Formula  Functional  γ_int [J/m^2]
PtSi on CdSe(0001)  DFT (r2SCAN)  0.688
YSi on Ge(110)  DFT (r2SCAN)  -0.809
NiGe on BAs(001)  DFT (r2SCAN)  1.04
HfGe2 on Si(001)  DFT (r2SCAN)  0.675
Ti3SiC2 on CdSe(0001)  DFT (r2SCAN)  -1.13
Y5Si3 on Si(001)  DFT (r2SCAN)  0.468
ScSi on BP(110)  DFT (r2SCAN)  0.494
Sb on InGaP2(110)  DFT (r2SCAN)  0.591